First-principles data

formula; space group; method; result
IrPt3; Pm-3m; DFT-PBEsol; "mass per unit volume 21.90 g/cm³; average nearest-neighbour interatomic distance 2.752 angstrom; unit-cell parameter a 3.892 angstrom; average distance from Pt to its 12 nearest neighbors 2.752 angstrom; average distance from Ir to its 12 nearest neighbors 2.752 angstrom"
Al₂GaNb₁₂Sn; Fm3̄, #202; DFT-r2SCAN; "mass per unit volume 7.992 g/cm³; average nearest-neighbour interatomic distance 2.635 angstrom; unit-cell parameter a 10.41 angstrom; average distance from Ga to its 12 nearest neighbors 2.882 angstrom; average distance from Sn to its 12 nearest neighbors 2.964 angstrom"
AlGa₂InO₆; R3, #146; DFT-PBEsol; "mass per unit volume 6.229 g/cm³; average nearest-neighbour interatomic distance 1.931 angstrom; unit-cell parameter a 5.065 angstrom; lattice parameter c 13.58 angstrom; average distance from Al to its 6 nearest neighbors 1.932 angstrom; average distance from In to its 6 nearest neighbors 2.179 angstrom"
AlAsInP; Pmn2₁, #31; DFT-PBEsol; "mass per unit volume 4.294 g/cm³; average nearest-neighbour interatomic distance 2.452 angstrom; unit-cell parameter a 4.064 angstrom; lattice parameter b 7.090 angstrom; lattice parameter c 6.650 angstrom; average distance from Al to its 4 nearest neighbors 2.423 angstrom"
As₂NbP₄Ta₅; Cm, #8; DFT-PBEsol; "mass per unit volume 10.99 g/cm³; average nearest-neighbour interatomic distance 2.523 angstrom; unit-cell parameter a 11.86 angstrom; lattice parameter b 3.352 angstrom; lattice parameter c 10.07 angstrom; β angle of the conventional unit cell 106.3 °"
Cu5PdP2As2; Fmm2; DFT-PBEsol; "mass per unit volume 6.543 g/cm³; average nearest-neighbour interatomic distance 2.308 angstrom; unit-cell parameter a 7.524 angstrom; lattice parameter b 7.748 angstrom; lattice parameter c 11.07 angstrom; average distance from Cu to its 6 nearest neighbors 2.483 angstrom"
Al₄La₃O₁₂Y; Im3̄m, #229; DFT-PBEsol; "mass per unit volume 6.372 g/cm³; average nearest-neighbour interatomic distance 2.026 angstrom; unit-cell parameter a 7.488 angstrom; average distance from La to its 12 nearest neighbors 2.656 angstrom; average distance from Y to its 12 nearest neighbors 2.623 angstrom"
GeN₂OTi; P2₁, #4; DFT-PBEsol; "mass per unit volume 3.555 g/cm³; average nearest-neighbour interatomic distance 1.802 angstrom; unit-cell parameter a 5.741 angstrom; lattice parameter b 5.223 angstrom; lattice parameter c 5.773 angstrom; β angle of the conventional unit cell 117.4 °"